First-principles data

| Formula | Space group | System | Theory | Remark | Result | lab value |
|---|---|---|---|---|---|---|
| GeScSbSe₄ | #160 | - | vdW-DF-cx | - | DOS within ~0.2 eV of EF 0.317 states/eV per atom | - |
| Hg₅STe₄ | #44 | - | LDA | - | formation energy per atom -0.16 eV atom⁻¹ | - |
| PtS2 | P-3m1 | sheet, 5 layers | rev-vdW-DF2 | - | orientationally averaged effective hole mass (harmonic average) 1.723 m0 | - |
| (110)-oriented AuLi₃ surface | #225 | film 6.6 angstroms in thickness | PBEsol | - | mean NN distance 2.620 angstrom; geometric slab thickness excluding atomic radii 4.612 angstrom; separation of the closest pair of atoms 2.553 angstrom | - |
| germanium (Ge) | - | (111) surface, 6.7 Å thick hydrogen-passivated film | r²SCAN | doubtful: it includes the strain energy of another functional's geometry | γ (relative to bulk and molecular H₂) 0.276 J/m² | - |
| Y₃C₂I | #164 | N replacing C, 1-in-8 replacement | r²SCAN | - | unit-cell parameter a 3.723 angstrom; c 10.36 angstrom; average bond length at the dopant site (6 nearest neighbors) 2.546 angstrom; volume change per atom -1.282 % | - |
| PtSnSeS₃ | - | 2D slab | r²SCAN | - | mean NN distance 2.443 angstrom; z_max − z_min of the atomic positions 2.809 angstrom; unit-cell parameter a 3.649 angstrom; lattice constant b 6.304 angstrom; average distance from Se to its 3 nearest neighbors 2.561 angstrom; average distance from S to its 3 nearest neighbors 2.499 angstrom | - |
| In₂Li₂Rb₃CsCl₁₂ | #160 | - | r²SCAN | - | average volume per atom 27.0 Å3/atom | - |
| (110)-oriented Ni₂GeSi surface | #25 | film 9.0 angstroms in thickness | PBE | - | DOS within ~0.2 eV of EF 0.288 states/eV per atom | - |
| dicobalt boride (Co₂B) | #140 | C replacing B, 1-in-8 replacement | PBE | - | unit-cell parameter a 4.942 angstrom; c 4.291 angstrom; average bond length at the dopant site (10 nearest neighbors) 2.131 angstrom; volume change per atom -0.155 % | - |
| Ti₃HfN₂ | #38 | C replacing N (next to 1 Hf and 5 Ti), 1-in-8 replacement | r²SCAN | - | substitution energy 1.90 eV | - |
| Cr₂WP₃ | #187 | Pb replacing Cr, 1-in-8 replacement | PBEsol | - | DOS within ~0.4 eV of EF 0.610 states/eV per atom | - |
| antimony triselenide (Sb₂Se₃) | - | As replacing Se (site 2 of 3) in a sheet, 16.7% As substitution | SCAN | - | calculated widest band gap in the vicinity of the Fermi level 0.785 eV; calculated highest occupied to lowest unoccupied eigenvalue gap 0.000 eV | - |
| Zn₃MgO₄ | #156 | neutral Mg self-interstitial, referenced to the elemental phases, 32 atoms per supercell, biaxial ε∥ = -2% in (0001) | PET-OMat-S+D3(BJ) (machine-learned potential) | - | formation energy E_f 1.34 eV | - |
| WNb | #65 | - | r²SCAN | - | DOS within ~0.2 eV of EF 0.571 states/eV per atom; Fermi velocity averaged over the Fermi surface 8.076 10⁵ m/s | - |
| palladium monogermanide (PdGe) | - | (001) surface slab, ca. 10 Å thick, outermost germanium exchanged for aluminum | PBE | doubtful | DOS within ~0.2 eV of EF 0.287 states/eV per atom | - |
| AlInScN₃ | #156 | - | SevenNet-0+D3(BJ) (machine-learned potential) | - | average volume per atom 10.8 Å3/atom | - |
| α-rhodium sesquioxide | - | - | HSE06 | - | calculated energy gap 2.44 eV | band gap 1.4 eV (I) |
| MoW₂S₅Se | - | Br replacing S (site 4 of 5) in a sheet, 1-in-15 replacement | PBE | doubtful | electron affinity (EA) 4.36 eV | - |
| VTaN₂ | #143 | neutral vanadium monovacancy (site 2 of 3), 36-atom supercell, referenced to the pure elements | LDA | doubtful: it includes the strain energy of another functional's geometry | formation energy E_f 5.54 eV | - |
| rhombohedral chromium(III) bromide | - | 2D slab, 2L | LDA | - | cleavage energy Ecl 0.15 J/m² | - |
| La3Sn4 | P21/m | - | r2SCAN+rVV10 | - | DOS within ~0.4 eV of EF 0.442 states/eV per atom | - |
| SnPb₄S₄Te | #8 | neutral Pb monovacancy (site 1 of 4), 30-atom supercell, referenced to the pure elements | PET-OMAD-S (machine-learned potential) | - | formation energy E_f 1.20 eV | - |
| (11-20)-oriented CuCo surface | #187 | film 4.9 angstroms in thickness | EAM (force field) | - | surface energy σ 1.97 J/m² | - |
| GaIn₂Sc₃N₆ | #10 | - | r²SCAN | doubtful | orientationally averaged effective hole mass (harmonic average) 0.564 m0 | - |
| (11-20)-oriented Co₂TiHfSb₂ surface | #160 | film 8.4 angstroms in thickness | PBEsol | - | electron affinity (EA) 4.08 eV | - |
| Si3Ge2Sn | P3m1 | - | PBEsol | - | formation energy per atom 0.09 eV atom⁻¹ | - |
| HgZnS2 | P3m1 | (11-20) surface, 5.9 Å film | PBEsol | - | electron affinity (EA) 4.17 eV | - |
| Ni₄Pd₂VHfGe₄ | #107 | - | PBE | doubtful: it includes the strain energy of another functional's geometry | enthalpy of mixing ΔH_mix from the P4mm end members HfPdNi₂Ge₂ and VPdNi₂Ge₂ 9.048 meV per atom | - |
| Hf4CN3 | Pm-3m | - | r²SCAN | doubtful: it includes the strain energy of another functional's geometry | enthalpy of mixing ΔH_mix from the Fm-3m end members HfC and HfN -52.41 meV per atom | - |
| Cu₂SrSb₂ | #129 | neutral Sr self-interstitial, 30-atom supercell, referenced to the pure elements | PET-MAD-S 1.6 (machine-learned potential) | - | formation energy E_f 2.32 eV | - |
| NaCl-type scandium monocarbide | - | - | rVV10 | - | formation energy per atom -0.27 eV atom⁻¹ | - |